According to PBE0-D4//rev-vdW-DF2, gaseous In2(C4H11OSi)2(CH2SiMe3)4 in the saturated vapor over solid In2(C4H11OSi)2(CH2SiMe3)4 (C4H11OSi has SMILES C[Si](C)(C)C[O-], CH2SiMe3 has SMILES C[Si](C)(C)[CH2-]) (hypothetical molecular crystal, P-1, primitive cell containing 2 f.u., structure prototype: the Ga analog) (remark: the same calculation in rev-vdW-DF2 missed its lab check on differences between like compounds; melting and decomposition are ignored; this method overstates metal-organics' vapor pressures, on average over tenfold; a very soft mode may overstate the entropy and pressure) has a mole fraction at T(P_vap = 1 Torr) of 1.
At the rev-vdW-DF2 level, gaseous InC6H16NO in the saturated vapor over solid In2(dmae)2(Me)4 (molecular crystal, space group Pna21) (remark: this method missed its lab check on differences between like compounds; melting and decomposition are ignored; this method overstates metal-organics' vapor pressures, on average over tenfold; this functional's sublimation energies depend on the pseudopotentials) shows a mole fraction at T(P_vap = 1 Torr) of 0.0013.
At the r2SCAN-D4//rev-vdW-DF2 level, gaseous GaC9H23N2 in the saturated vapor over solid Ga2(tBu)4(CH5N2)2 (CH5N2 has SMILES C[N-]N) (molecular crystal, space group P21/c, 2 formula units per primitive cell, hypothetical packing copied from the Al analogue, an ordered model of a disordered crystal) (remark: the same calculation in rev-vdW-DF2 missed its lab check on differences between like compounds; melting and decomposition are ignored; this method overstates metal-organics' vapor pressures, on average over tenfold) shows a mole fraction at T(P_vap = 1 Torr) of 0.00019.
According to rev-vdW-DF2, gaseous Al2(C8H15N2)2(Et)4 in the saturated vapor over solid Al2(C8H15N2)2(Et)4 (C8H15N2 has SMILES CCC(C)N=C1CCC[N-]1) (molecular crystal, space group P21/c, Z = 2 in the primitive cell) (remark: this method missed its lab check on differences between like compounds; melting and decomposition are ignored; this method overstates metal-organics' vapor pressures, on average over tenfold; this functional's sublimation energies depend on the pseudopotentials) has a mole fraction at T(P_vap = 1 Torr) of 8.6e-05.
According to PBE0-D4//rev-vdW-DF2, gaseous MoC4F6O4 in the saturated vapor over solid Mo2(O2CCF3)4 (P-1 phase, molecular solid, 1 formula unit in each primitive cell) (remark: the same calculation in rev-vdW-DF2 missed its lab check on differences between like compounds; melting and decomposition are ignored; this method overstates metal-organics' vapor pressures, on average over tenfold; a very soft mode may overstate the entropy and pressure) has a mole fraction at T(P_vap = 1 Torr) of 2.8e-26.
At the r2SCAN-D4//rev-vdW-DF2 level, gaseous NbC13H31O5 in the saturated vapor over solid Nb2(OiPr)8(OMe)2 (molecular crystal, space group P-1, 1 formula unit per primitive cell, hypothetical packing copied from the Ta analogue) (remark: the same calculation in rev-vdW-DF2 missed its lab check on differences between like compounds; melting and decomposition are ignored; this method overstates metal-organics' vapor pressures, on average over tenfold; a very soft mode may overstate the entropy and pressure) shows a mole fraction at T(P_vap = 1 Torr) of 0.85.
At the r2SCAN+rVV10//rev-vdW-DF2 level, gaseous K4(OSiMe3)4 in the saturated vapor over solid K4(OSiMe3)4 (molecular crystal, space group F-43c, 2 formula units per primitive cell) (remark: the same calculation in rev-vdW-DF2 missed its lab check on differences between like compounds; melting and decomposition are ignored) shows a mole fraction at T(P_vap = 1 Torr) of 1.
According to r2SCAN+rVV10//rev-vdW-DF2, gaseous Hg2I4 in the saturated vapor over solid HgI2 (sheet structure in P42/nmc, primitive cell of 8 formula units) (remark: the same calculation in rev-vdW-DF2 missed its lab check on differences between like compounds; melting and decomposition are ignored) has a mole fraction at T(P_vap = 1 Torr) of 9.5e-05.
At the PBE0-D4//rev-vdW-DF2 level, gaseous Ga2(C4H11OSi)2(CH2SiMe3)4 in the saturated vapor over solid Ga2(C4H11OSi)2(CH2SiMe3)4 (C4H11OSi has SMILES C[Si](C)(C)C[O-], CH2SiMe3 has SMILES C[Si](C)(C)[CH2-]) (molecular crystal, space group P-1, 2 formula units per primitive cell) (remark: the same calculation in rev-vdW-DF2 missed its lab check on differences between like compounds; melting and decomposition are ignored; this method overstates metal-organics' vapor pressures, on average over tenfold) shows a mole fraction at T(P_vap = 1 Torr) of 1.